## NbTaLiAgO6 (No. 146), [0001] axis strained by +2%, remaining dimensions unchanged
PBE results
strain energy: 2.401 meV/atom
applied uniaxial stress (σ > 0 for tension): 3.601 GPa

## ordered InSe0.625S0.375 (No. 156), shear strain of +1.5% between the [1-100] and [11-20] directions
MACE-MPA-0+D3(BJ) (machine-learned potential) results
strain energy: 0.443 meV/atom
shear stress component: 0.326 GPa

## SnPbSTe (No. 12), under uniaxial strain of +1% in the [010] direction
PBE results
strain energy: 0.490 meV/atom
applied uniaxial stress (σ > 0 for tension): 0.529 GPa

## InScSe3 (No. 119), +3% biaxial strain in (001), no Poisson relaxation
PET-OMAD-S (machine-learned potential) results
strain energy: 17.54 meV/atom
mean in-plane stress σ∥ (positive = tensile): 3.360 GPa

## WS2 (P63/mmc), +1.2% biaxial strain in the (0001) plane
PBE+D3(BJ) results
strain energy: 4.457 meV/atom
mean in-plane stress σ∥ (positive = tensile): 3.480 GPa

## ordered Ba0.5Sr0.5TiO3 (No. 38), under uniaxial strain of -1% in the [100] direction
PET-MAD-S 1.6 (machine-learned potential) results
strain energy: 0.931 meV/atom
applied uniaxial stress (σ > 0 for tension): -2.393 GPa

## α-germanium(II) telluride (No. 160), +1.6% biaxial strain in (0001), no Poisson relaxation
PBEsol results
strain energy: 4.826 meV/atom
mean in-plane stress σ∥ (positive = tensile): 1.872 GPa

## Ir2GeSi (P21), +1.5% biaxial strain in the (001) plane
PBE results
strain energy: 5.282 meV/atom
mean in-plane stress σ∥ (positive = tensile): 4.017 GPa